DFT results

With r²SCAN, we obtain for a Ga atom (neighbours O at 1.82, 1.86 and 1.94 Å; nearest metal Zn at 2.83 Å; 1.87 Å from the defect) with the most spin in its sphere at an O vacancy (charge +1; the missing O was bonded to 1 Ga and 2 Zn; nearest metals Ga at 1.9 Å, Zn at 2.3 Å, Zn at 2.3 Å, Zn at 3.1 Å and In at 3.7 Å) in a-InGaZnO$_4$ at a low density of 5.24 g/cm³ (remark: a learned potential made the glass; this form is never the stable one in HSE06) a spin-up minus spin-down s-electron count in the atomic PAW sphere of 0.142 electrons, a p spin population ρ$_p$ inside the atom's PAW sphere of 0.117 electrons and a d-orbital spin population in the atom's PAW sphere of 0.003 electrons.
With HSE06-D3(BJ)//r²SCAN+rVV10, we obtain for the reaction BH3(g) → BH2* + H* (dissociative adsorption) at the two atoms of one dimer (bare Si and bare Si) on clean Si(001)-2×1 with a single Ge atom immediately beneath the site (periodic surface cell, 2.36 nm²) (remark: not checked against measurements) a reactant adsorption energy (negative if bound) of -2.14 eV and a reaction energy from separated reactants to product of -2.09 eV.
Calculations on the gas-phase dissociation 4-ClC6H4NH2⁺ → C6H4Cl (SMILES Clc1cc[c]cc1) + NH2⁺ (parent molecule: 4-chloroaniline) with ωB97M-V//ωB97X-D3(BJ) (remark: not checked against measurements) yield a dissociation energy D_0 of 8.04 eV.
Calculations on the band of the O-H stretch of hydrogen-bonded OH bonded to Si (one mode per cell) at the reacting site after the step O-H* + Ru(EtCp)(dmpd) → O-Ru(EtCp)* + Hdmpd (dmpd = 2,4-dimethylpentadienyl) on α-cristobalite SiO$_2$(101) slab bearing 4.9 single silanols (≡Si-OH) per square nanometer of surface (supercell cross-section 1.6 nm²) with rev-vdW-DF2 (remark: not checked against measurements; the product may have lower forms) yield an out-of-plane IR intensity per cell of 24 km/mol.